Within r²SCAN+rVV10, Tl2Ca3(CN2)4 in C2/m, No. 12 is found to have a net magnetic moment of 0.00 μB/atom. TaNbS in P4/nmm, No. 129 was studied in optB86b-vdW, where its net magnetic moment equals 0.00 μB/atom. Within r2SCAN, IrBe2 in I4/mmm, No. 139 is found to have a net magnetic moment of 0.00 μB/atom. Within r²SCAN+U, Co2AsO6 in Pnnm, No. 58 is found to have a net magnetic moment of 0.11 μB/atom. NaLi2BN2 in Pnnm, No. 58 was studied in r2SCAN, where its net magnetic moment equals 0.00 μB/atom. CsZnSb in P63/mmc, No. 194 was studied in r2SCAN, where its net magnetic moment equals 0.00 μB/atom. Within PBE, TlFeF4 in P21/c, No. 14 is found to have a net magnetic moment of 0.00 μB/atom. MgFe3C in R-3m, No. 166 was studied in r2SCAN, where its net magnetic moment equals 0.00 μB/atom. Within r²SCAN+rVV10, Ac6PtI10 in P-1, No. 2 is found to have a net magnetic moment of 0.00 μB/atom. ZrGeF6 in R3, No. 146 was studied in r2SCAN, where its net magnetic moment equals 0.00 μB/atom. Fe3O2(SO4)2 in P-1, No. 2 was studied in r²SCAN+U, where its net magnetic moment equals 0.27 μB/atom. Within r²SCAN+rVV10, CdV2O5 in Pmmn, No. 59 is found to have a net magnetic moment of 0.00 μB/atom. Li2RaZnAs2 in P3m1, No. 156 was studied in r2SCAN, where its net magnetic moment equals 0.00 μB/atom. AlB2-type YbSi2 was studied in r2SCAN, where its net magnetic moment equals 0.00 μB/atom. Within r²SCAN+U, AgCoF3 in R-3c is found to have a net magnetic moment of 0.00 μB/atom. Within r²SCAN+rVV10, CdSbS2Cl in Pnma, No. 62 is found to have a net magnetic moment of 0.00 μB/atom. Within r²SCAN+rVV10, TiP2S6 in R3, No. 146 is found to have a net magnetic moment of 0.00 μB/atom. Within r²SCAN+rVV10, TiTaTe4 in P63/mmc, No. 194 is found to have a net magnetic moment of 0.12 μB/atom. La3Si2B12 in Cmmm, No. 65 was studied in r2SCAN, where its net magnetic moment equals 0.00 μB/atom. Within r²SCAN+U, SrLaCoFeO6 in R-3, No. 148 is found to have a net magnetic moment of 0.60 μB/atom. Within r2SCAN, Mn4Bi3Sb in P63/mmc, No. 194 is found to have a net magnetic moment of 1.95 μB/atom. Within r²SCAN+rVV10, ordered Rb0.25K0.75Cl in I4/m, No. 87 is found to have a net magnetic moment of 0.00 μB/atom. Within r2SCAN, La2O3-type U2N3 is found to have a net magnetic moment of 0.60 μB/atom. Sc3TiVSi4 in P21 was studied in PBE, where its net magnetic moment equals 0.00 μB/atom.